| Formula | Case | Theory | Remark | Result |
|---|---|---|---|---|
| clean bixbyite Y2O3(111) surface | S atom (in C2H5S; bonded to C, and to 3 Y of the surface) of reacted EtSH (split into C2H5S (on Y) and H (on O)), coverage 0.52 per nm² | r2SCAN on r2SCAN+rVV10 geometries | other products may be lower | ground-state Bader charge of S -0.80 e; final-state partial charge on S from Bader analysis, including the charge of the core hole -0.42 e; ΔN_Bader of the adsorbate (core-hole state minus ground state, overestimates charge transfer) 0.23 |
| distorted, bare (100) slab of cubic TaN | S atom (bonded to H and C, and to Ta of the surface) of intact adsorbed MeSH, coverage 0.65 per nm² | r2SCAN on r2SCAN+rVV10 geometries | the thin slab distorts; the surface is metastable, as it has a lower form | ground-state Bader charge of S -0.05 e; final-state partial charge on S from Bader analysis, including the charge of the core hole -0.21 e; ΔN_Bader of the adsorbate (core-hole state minus ground state, overestimates charge transfer) 0.88 |
| zinc-blende SZn | H_i-Al_Zn complex, charge 0, atom: S with 1 Al at 2.32 Å and 3 Zn at 2.34 to 2.37 Å, 2.3 Å from the defect | r²SCAN | - | ground-state Bader charge of S -1.14 e; change in S Bader charge relative to the perfect crystal -0.20 e |
| bare Mo(110) | S atom (bonded to 2 O, and to Mo of the surface) of intact adsorbed SO2, coverage 0.89 per nm² | r2SCAN on r2SCAN+rVV10 geometries | at best metastable, as a reacted form is lower | ground-state Bader charge of S 0.97 e; final-state partial charge on S from Bader analysis, including the charge of the core hole 0.49 e; ΔN_Bader of the adsorbate (core-hole state minus ground state, overestimates charge transfer) 0.97 |
| wurtzite AlN | S_N-Ca_Al complex, charge 0, atom: S with 3 Al at 2.18 Å and 1 Ca at 2.47 Å, part of the defect | r²SCAN | - | ground-state Bader charge of S -1.62 e |
| 4H-CSi | F_i-S_C complex, 4H polytype, charge +1, on the C site with 4 Si at 1.88 to 1.90 Å, atom: S with 4 Si at 2.10 to 2.25 Å and 1 F at 2.23 Å, part of the defect | r²SCAN | - | ground-state Bader charge of S -1.54 e |
| one sulfur atom introduced into the amorphous MoN structure | in one cell, at the most stable site, with nearby atoms Mo 2.39, Mo 2.44, Mo 2.52, Mo 2.54, Mo 2.60, N 2.73, Mo 2.77, Mo 2.90 Å away | r²SCAN | a most stable site has a host atom moved to another place, and a lower one may have been missed; a learned potential made the glass | q_Bader(S) -1.01 e; approximate partial molar volume of sulfur (per atom) 9.2 Å³; Δr_max over all host atoms (found for N) 3.11 Å |